Computed values

compound	symmetry	method	result
BaAlSi	P-6m2	DFT (PBEsol)	electron mean free path at 300 K 2.989 nm
Ti-Ag-Al compound TiAgAl₂	P6̄m2, no. 187	DFT (PBEsol)	B0 115 GPa
Ti-Ru-Al compound TiRu₂Al	P4/mmm, no. 123	r2SCAN meta-GGA	formation energy -0.84 eV/atom
HfRuPtSi₂ (hafnium ruthenium platinum silicide)	I4̄m2, no. 119	r2SCAN meta-GGA	volume per atom 15.4 Å^3/atom